When monoclinic F$_{12}$Li$_4$NbSn in C2/m, No. 12 is calculated with PET-MAD-S 1.6 (machine-learned potential), the energy of formation is -3.1 eV/atom.

When Sr2OTe in Cmcm is calculated with SCAN (remark: doubtful: it includes the strain energy of another functional's geometry), the energy of formation is -2.4 eV/atom.

We ran r2SCAN meta-GGA on tetragonal In$_2$Mn$_2$NbTa$_3$ in I4/mmm, No. 139 and found that its energy of formation is 0.1 eV/atom.

When tetragonal Au$_3$GaMg$_4$ in P4/mmm, No. 123 is calculated with OFR2 (remark: doubtful: it includes the strain energy of another functional's geometry), the energy of formation is -0.5 eV/atom.

When Ba3Hf3As5P in Cm is calculated with DFT (PBEsol), the energy of formation is -1.1 eV/atom.

We ran PET-OMat-S (machine-learned potential) on SnGe6Se5Te2 in Imm2 and found that its energy of formation is -0.2 eV/atom.

We ran r2SCAN meta-GGA on monoclinic Ba$_3$Cu$_4$Sb$_4$ in C2/m, No. 12 and found that its energy of formation is -0.7 eV/atom.

When tetragonal Ge$_2$PdY$_2$ in P4/mbm, No. 127 is calculated with BLYP (remark: doubtful: it includes the strain energy of another functional's geometry), the energy of formation is -0.8 eV/atom.

When Mg2AgInSe4 in I-42m is calculated with optB88-vdW, the energy of formation is -0.9 eV/atom.

We ran TM on CdZn4SeTe4 in R3m (remark: doubtful: it includes the strain energy of another functional's geometry) and found that its energy of formation is -0.4 eV/atom.

We ran r2SCAN meta-GGA on orthorhombic As$_2$Ba$_2$CuLi in Amm2, No. 38 and found that its energy of formation is -0.9 eV/atom.

When orthorhombic ordered Zn$_{0.25}$Cd$_{0.75}$Se in Amm2, No. 38 is calculated with vdW-DF-cx, the energy of formation is -0.5 eV/atom.

We ran SevenNet-0 (machine-learned potential) on CoCuAl2 in Fm-3m and found that its energy of formation is -0.4 eV/atom.

We ran MACE-MPA-0 (machine-learned potential) on rhombohedral Co$_2$CuSc$_4$ in R$\bar{3}$m, No. 166 and found that its energy of formation is -0.2 eV/atom.

When hexagonal Ca$_2$Ga$_6$La in P6/mmm, No. 191 is calculated with PET-MAD-S 1.6 (machine-learned potential), the energy of formation is -0.7 eV/atom.

When Rh2Co12NiPt in I4/mmm is calculated with N12 (remark: doubtful: it includes the strain energy of another functional's geometry), the energy of formation is 0.0 eV/atom.

When orthorhombic Co$_3$Ge$_4$NiTi$_2$ in C222, No. 21 is calculated with r2SCAN meta-GGA, the energy of formation is -0.2 eV/atom.

When CaThI6 in C2/m is calculated with rVV10, the energy of formation is -1.7 eV/atom.

We ran DFT (PBEsol) on monoclinic Fe$_2$Pd$_4$SSe$_3$ in Cm, No. 8 and found that its energy of formation is -0.4 eV/atom.

We ran DFT (PBEsol) on triclinic Nb$_3$O$_{10}$V in P1, No. 1 (remark: doubtful: it relaxed to a cell whose proportions differ from the given one's by over 8%) and found that its energy of formation is -2.6 eV/atom.

We ran PET-OMat-S (machine-learned potential) on monoclinic FeIr$_2$Ni$_8$ in C2/m, No. 12 and found that its energy of formation is 0.0 eV/atom.

When SrPd2AsP3 in Imm2 is calculated with DFT (PBEsol), the energy of formation is -0.6 eV/atom.

We ran DFT-LDA on rhombohedral CdCs$_2$K$_2$P$_2$ in R$\bar{3}$m, No. 166 (remark: doubtful: it includes the strain energy of another functional's geometry) and found that its energy of formation is -0.3 eV/atom.

When hexagonal AgPbPr in P6$_3$mc, No. 186 is calculated with r2SCAN meta-GGA (remark: not the ground state), the energy of formation is -0.7 eV/atom.

We ran r2SCAN meta-GGA on a two-dimensional (2D) nanosheet of monoclinic O$_3$PdTe in P2$_1$/m, No. 11 (1 layer) (remark: doubtful: it includes the strain energy of another functional's geometry) and found that its energy of formation is -0.7 eV/atom.

We ran rVV10 on HfZr2Se3Te3 in Cm and found that its energy of formation is -1.0 eV/atom.

When tetragonal ClSbSr$_4$Te$_2$ in I4/mmm, No. 139 is calculated with SevenNet-0 (machine-learned potential), the energy of formation is -1.7 eV/atom.

We ran HSE06 hybrid DFT on MgCd4Te5 in R3m and found that its energy of formation is -0.7 eV/atom.

When tetragonal C$_2$Cr$_2$MoNb in P4mm, No. 99 is calculated with TM (remark: doubtful: it includes the strain energy of another functional's geometry), the energy of formation is -0.2 eV/atom.

We ran rVV10 on a two-dimensional (2D) nanosheet of monoclinic ordered HfSe$_{0.5}$Te$_{1.5}$ in Pm, No. 6 (1 layer) and found that its energy of formation is -0.8 eV/atom.

We ran r2SCAN meta-GGA on rhombohedral Ni$_2$Se$_3$ in R$\bar{3}$, No. 148 (remark: doubtful: it includes the strain energy of another functional's geometry) and found that its energy of formation is -0.3 eV/atom.

When Hf2Ni2Zn3 in C2/m is calculated with PET-OMat-S (machine-learned potential), the energy of formation is -0.4 eV/atom.